Simulation summary

Task: estimate the DFT-HSE06 result for zinc-blende beryllium sulfide (space group F-43m, No. 216).
Answer: calculated band gap 4.09 eV
Experiment gives it a band gap of 5.5 eV.

Task: estimate the DFT-r2SCAN result for Au5Sr2Zn5 (space group Pmmm, No. 47).
Answer: calculated band gap 0.00 eV

Task: estimate the DFT-r2SCAN result for LiScO2 (space group I41/amd).
Answer: calculated band gap 4.52 eV

Q: What does HSEsol give for Cu3TaTe3S (space group R3m)?
A: The calculated band gap is 1.69 eV.

Q: What does DFT-r2SCAN give for Ba2Nb2O7 (space group P-1, No. 2)?
A: The calculated band gap is 5.03 eV.

Task: estimate the an optimally tuned hybrid with spin-orbit coupling result for B2O5Pb2 (space group P1, No. 1).
Answer: calculated band gap 4.35 eV

Task: estimate the DFT-HSE06 result for HgZn3Te4 (space group Pmn21).
Answer: calculated band gap 1.65 eV

Task: estimate the r²SCANh result for Ag2HgSiTe2Se2 (space group Fmm2) (no spin).
Answer: calculated band gap 0.66 eV

Q: What does DFT-HSE06 give for RbLaW2O8 (space group C2/m)?
A: The calculated band gap is 5.28 eV.

Task: estimate the r²SCAN+rVV10 result for Cd2CsI5 (space group P2_1/m, No. 11).
Answer: calculated band gap 2.58 eV

Q: What does DFT-r2SCAN give for LiSbO3 (space group Pnna)?
A: The calculated band gap is 3.18 eV.

Q: What does DFT-HSE06 give for O5Sc2Ti (space group Cmc2_1, No. 36)?
A: The calculated band gap is 4.98 eV.